First-principles data

compound, symmetry, case, functional, remark, result
4H-silicon carbide, #186, "P incorporated on the Si sublattice paired with vanadium incorporated on the Si sublattice, 4H polytype, charge +1, spin 1/2, on the quasi-cubic site of Si and the quasi-cubic site of Si, about C1 symmetry, nucleus: P with 4 C at 1.78 to 1.82 Å, part of the defect, 3.12 Å from the atom with the most spin", r²SCAN on HSE06 geometries, -, integrated spin magnetization in the atom's Voronoi volume 0.013 electrons
wurtzite aluminum nitride, #186, "C–Hf defect pair (C_{N}–Hf_{Al}), charge -1, spin 1/2, about Cs symmetry, nucleus: Hf with 1 C at 2.05 Å and 3 N at 2.06 to 2.14 Å, part of the defect and with the most spin", PBEsol on HSE06 geometries, -, integrated spin magnetization in the atom's Voronoi volume 0.216 electrons
zircon-type ZrSiO₄, -, "P–vacancy defect pair (P_{Si}–V_{Zr}), charge 0, spin 1/2, about C1 symmetry, nucleus: P with 4 O at 1.50 to 1.57 Å, part of the defect, 3.28 Å from the atom with the most spin", PBEsol on HSE06 geometries, this charge is never the stable one, integrated spin magnetization in the atom's Voronoi volume -0.001 electrons
zinc-blende GaP, F-43m, "W on Ga's site, charge +1, spin 1, about Td symmetry, nucleus: W with 4 P at 2.36 Å, part of the defect and with the most spin", DD-PBE0 on HSE06 geometries, -, integrated spin magnetization in the atom's Voronoi volume 1.393 electrons
diamond cubic Si, Fd-3m, "vacancy of Si next to interstitial Li, charge +1, spin 1, about C3v symmetry, nucleus: Si with 3 Si at 2.35 to 2.36 Å, 3.93 Å from the atom with the most spin", hybrid DFT (HSE06), -, integrated spin magnetization in the atom's Voronoi volume -0.165 electrons; l = 0 projected spin population in the atom's PAW sphere -0.006 electrons; spin-up minus spin-down p occupation in the atom's PAW sphere -0.062 electrons; d-projected spin magnetization within the atom's PAW sphere 0.002 electrons
zinc-blende InP, F-43m, "vacancy of In next to interstitial H, charge -1, spin 1/2, about Cs symmetry, nucleus: In with 4 P at 2.55 to 2.57 Å, 2.56 Å from the atom with the most spin", hybrid DFT (HSE06), -, integrated spin magnetization in the atom's Voronoi volume 0.001 electrons; l = 0 projected spin population in the atom's PAW sphere -0.004 electrons; spin-up minus spin-down p occupation in the atom's PAW sphere -0.007 electrons; d-projected spin magnetization within the atom's PAW sphere 0.009 electrons
zincblende gallium arsenide, #216, "Pt incorporated on the Ga sublattice, charge -2, spin 1/2, about Cs symmetry, nucleus: Ga with 4 As at 2.44 to 2.48 Å, 4.02 Å from the atom with the most spin, mean of 2 alike", PBEsol on HSE06 geometries, -, integrated spin magnetization in the atom's Voronoi volume 0.020 electrons
rutile germanium dioxide, #136, "Si–vacancy defect pair (Si_{Ge}–V_{Ge}), charge -2, spin 1, about C1 symmetry, nucleus: Si with 6 O at 1.76 to 1.81 Å, part of the defect, 5.4 Å from the atom with the most spin", DD-PBE0 on HSE06 geometries, -, integrated spin magnetization in the atom's Voronoi volume -0.010 electrons